compound, case, method, remark, "transition-state energy relative to that on the clean surface, both referenced to the gas phase [eV]"
formation of COOH* and H* from HCOOH* on the Ru(0001) slab with Cp preadsorbed at a surface density of 1.3 nm⁻², 1.59 nm² cell, rev-vdW-DF2, this method missed its lab check on clean surfaces' barriers; the clean surface's cell may differ in width, 0.05